Formula & Space group & Case & Theory & Remark & a-axis ρ₀λ figure of merit in the constant-mean-free-path approximation [×10⁻¹⁶ Ω m²] & Product of bulk resistivity and electron mean free path for current along c, with constant mean free path [×10⁻¹⁶ Ω m²] & ρ_0λ from the directionally averaged conductivity in the constant-mean-free-path approximation [×10⁻¹⁶ Ω m²] \\
\hline
Zr₂PdSb₃ & P4̄m2, No. 115 & crystal structure from r2SCAN & r²SCAN & - & 14.5 & 73.8 & 19.8 \\
BaPd2Sb2 & P4/nmm & r2SCAN structure & r²SCAN & - & 12.8 & 71.6 & 17.6 \\
Hf₂Pt₃ & I4/mmm, No. 139 & crystal structure from r2SCAN & HSE06 & the lattice has imaginary phonons at 295 K in one or more functionals & 11.3 & 22.4 & 13.5 \\
CaCu₂P₂ & I4/mmm, No. 139 & crystal structure from r2SCAN & PBEsol & - & 27.0 & 17.7 & 23.0 \\